Simulation summary

r2SCAN predicts that B1 CaTe has an electronic dielectric permittivity ε_el (r2SCAN meta-GGA) of 5.88.
r2SCAN gives HfNbONS2 (P21) an electronic dielectric permittivity ε_el (r2SCAN meta-GGA) of 9.35.
r2SCAN predicts that Al4O8Si (F-43m) has an electronic dielectric permittivity ε_el (r2SCAN meta-GGA) of 3.01.
r2SCAN gives N3SiTa (C2/m) an electronic dielectric permittivity ε_el (r2SCAN meta-GGA) of 7.85.
r2SCAN predicts that InAlP2 (P-4m2) has an electronic dielectric permittivity ε_el (r2SCAN meta-GGA) of 8.32.
r2SCAN predicts that cubic O3Y2 has an electronic dielectric permittivity ε_el (r2SCAN meta-GGA) of 3.75. In the lab, O3Y2 (Ia-3) shows an electronic permittivity of 3.64.
r2SCAN predicts that LiCu3Re6Te3S8 (R-3c) has an electronic dielectric permittivity ε_el (r2SCAN meta-GGA) of 9.18.
r2SCAN predicts that the zinc beryllium telluride ZnBe3Te4 (P-43m) has an electronic dielectric permittivity ε_el (r2SCAN meta-GGA) of 7.11.
r2SCAN gives the sodium copper aluminum telluride NaCuAl2Te4 (C2/m) an electronic dielectric permittivity ε_el (r2SCAN meta-GGA) of 6.15.
r2SCAN predicts that the scandium titanium oxide Sc2TiO5 (Cmcm) has an electronic dielectric permittivity ε_el (r2SCAN meta-GGA) of 4.44.
r2SCAN gives the zinc gallium tin phosphide ZnGa2SnP4 (I-4) an electronic dielectric permittivity ε_el (r2SCAN meta-GGA) of 9.95.
r2SCAN predicts that the bismuth titanium vanadium oxide BiTiVO6 (P21212) has an electronic dielectric permittivity ε_el (r2SCAN meta-GGA) of 6.14.
r2SCAN gives the titanium tin oxide TiSnO4 (Cmm2) an electronic dielectric permittivity ε_el (r2SCAN meta-GGA) of 5.06.
r2SCAN gives CSi (Pmn21) an electronic dielectric permittivity ε_el (r2SCAN meta-GGA) of 6.55. In the lab, CSi (3C, F-43m) shows an electronic permittivity of 6.52 (300 K).
r2SCAN gives FO2V (P63/m) an electronic dielectric permittivity ε_el (r2SCAN meta-GGA) of 3.23.
r2SCAN predicts that cuprite (Cu2O) has an electronic dielectric permittivity ε_el (r2SCAN meta-GGA) of 8.23. In experiments on it, the electronic permittivity is 6.5 (cubic).
r2SCAN gives dolomite CaMg(CO3)2 (R-3) an electronic dielectric permittivity ε_el (r2SCAN meta-GGA) of 2.66.
r2SCAN predicts that TiNbO3N (P21) has an electronic dielectric permittivity ε_el (r2SCAN meta-GGA) of 8.28.
r2SCAN predicts that the zirconium tin oxide ZrSn3O8 (P2/m) has an electronic dielectric permittivity ε_el (r2SCAN meta-GGA) of 4.21.
r2SCAN gives the magnesium zinc fluoride Mg2ZnF6 (P42/mnm) an electronic dielectric permittivity ε_el (r2SCAN meta-GGA) of 2.09.
r2SCAN gives LiGaSiSe4 (I-4) an electronic dielectric permittivity ε_el (r2SCAN meta-GGA) of 5.83.
r2SCAN gives Sc2O3 (C2/m) an electronic dielectric permittivity ε_el (r2SCAN meta-GGA) of 4.28. As measured, Sc2O3 (Ia-3) has an electronic permittivity of 3.96 (square of refractive index).
r2SCAN predicts that the beryllium aluminum hafnium nitride BeAl2HfN4 (Pc) has an electronic dielectric permittivity ε_el (r2SCAN meta-GGA) of 5.07.
r2SCAN gives the magnesium tungsten oxide Mg2W3O8 (P63mc) an electronic dielectric permittivity ε_el (r2SCAN meta-GGA) of 5.11.